body-centered tetragonal zinc(II) oxide, +2% uniaxial strain along [001], other dimensions held
functional: PBE
remark: doubtful
average ε_∞: 5.328
isotropically averaged refractive index n(λ → ∞): 2.308
experimental value: unstrained ZnO (wurtzite, P63mc): electronic permittivity 3.7 (298 K); unstrained ZnO (zincite, P63mc): refractive index 2

ordered Sc₀.₅In₀.₅N (P3m1)
functional: PBEsol
average ε_∞: 7.038

zinc-blende CdS (F-43m), -3% biaxial strain in the (111) plane
functional: PBE
remark: doubtful
average ε_∞: 6.363
isotropically averaged refractive index n(λ → ∞): 2.523
experimental value: unstrained CdS (hawleyite, F-43m): refractive index 2.5 (at 589 nm); unstrained CdS (zincblende, F-43m): electronic permittivity 5.27

cubic SrTiO3 (Pm-3m), -1.2% uniaxial strain along [111]
functional: LDA
average ε_∞: 6.386
experimental value: unstrained SrTiO3 (Pm-3m): electronic permittivity 6.2 (from n squared)